{"formula": "Sn5GeSi3C", "sg": "Cm", "case": "-3% biaxial strain in the (001) plane", "xc": "LDA", "calculated band gap [eV]": 0.00}
{"formula": "CdZn2In2O6", "sg": "R3m", "case": "-1.5% biaxial strain in the (11-20) plane", "xc": "SevenNet-0 (machine-learned potential)", "remark": "without LO-TO splitting", "highest zone-center phonon [cm-1]": 624}
{"formula": "La6Cu3Ni", "sg": "Amm2", "case": "+0.5% uniaxial strain along [010]", "xc": "r2SCAN", "remark": "doubtful", "density of states within about 0.2 eV of the Fermi level [states/eV per atom]": 0.962}
{"formula": "TaP", "sg": "I41md", "case": "-0.8% biaxial strain in the (001) plane", "xc": "PBEsol", "volume [Å³/atom]": 15.4}
{"formula": "ordered K2PtSe1.5S0.5", "sg": "C2", "xc": "r2SCAN+SOC", "formation energy [eV/atom]": -1.07}
{"formula": "RbLi2SbBr6", "sg": "R-3", "case": "-1.6% biaxial strain in the (0001) plane", "xc": "mBEEF", "energy relative to the unstrained cell [meV/atom]": 0.383, "mean in-plane stress, positive in tension [GPa]": -0.374}
{"formula": "Na2H2Cl3F", "sg": "Pm", "xc": "r2SCAN", "remark": "doubtful", "hole mass (harmonic mean over directions) [m_e]": 2.511}
{"formula": "BaCuAgO2", "sg": "C2/c", "xc": "HSE06", "highest zone-centre vibration of the computed cell [cm⁻¹]": 607.9, "energy of mixing from BaCu2O2 and BaAg2O2 in the I41/amd structure [meV/atom]": -9.153}